* VLi$_4$N$_3$ in Ibca, #73: r2SCAN meta-GGA m$_h$* (∥ b) 2.4 m_e, hole effective mass along [001] 3.0 m_e, hole effective mass along the a axis 3.1 m_e
* Pt$_2$Pd$_8$Mg in C2/m, #12: r2SCAN meta-GGA Pd 4d PDOS at E$_F$ (states/eV/Pd atom) 1.29, Pt 5d PDOS at E$_F$ (states/eV/Pt atom) 1.64
* CuHfGeAs in P4/nmm, #129: r2SCAN meta-GGA ε$_2$^inter(0.5 eV) 43, ε$_2$^inter(0.75 eV) 38, ε$_2$^inter(1 eV) 28, ε$_2$^inter(1.25 eV) 23, ε$_2$^inter(1.5 eV) 21, ε$_2$^inter(2 eV) 17
* AlGaMgS$_4$ in I-4, #82: r2SCAN with spin–orbit coupling valence-band spin splitting 3 meV, spin-orbit-induced spin splitting in the conduction band 0.00 meV